Calculated properties

With r2SCAN meta-GGA, we obtain for In3AgCa [I4mm] a Ca 3d projected DOS at the Fermi level (states/eV per Ca atom) of 0.23, an Ag 4d projected DOS at the Fermi level (states/eV per Ag atom) of 0.037, an In 5s projected DOS at the Fermi level (states/eV per In atom) of 0.040 and an In 5p projected DOS at the Fermi level (states/eV per In atom) of 0.31. With r2SCAN meta-GGA, we obtain for trinickel silicide (Ni3Si) [I4/mmm] a Ni 3d projected DOS at the Fermi level (states/eV per Ni atom) of 0.53 and a Si 3p projected DOS at the Fermi level (states/eV per Si atom) of 0.21. Calculations on Ru3La2 [Fdd2] with r2SCAN meta-GGA yield a La 5d projected DOS at the Fermi level (states/eV per La atom) of 0.27, a La 4f projected DOS at the Fermi level (states/eV per La atom) of 0.033 and a Ru 4d projected DOS at the Fermi level (states/eV per Ru atom) of 0.45. Calculations on Sc2Co5SnB2 [P4/mbm] with r2SCAN meta-GGA yield a Sc 3d projected DOS at the Fermi level (states/eV per Sc atom) of 0.20, a Co 3d projected DOS at the Fermi level (states/eV per Co atom) of 0.33, a Sn 5s projected DOS at the Fermi level (states/eV per Sn atom) of 0.016, a Sn 5p projected DOS at the Fermi level (states/eV per Sn atom) of 0.12 and a B 2p projected DOS at the Fermi level (states/eV per B atom) of 0.088.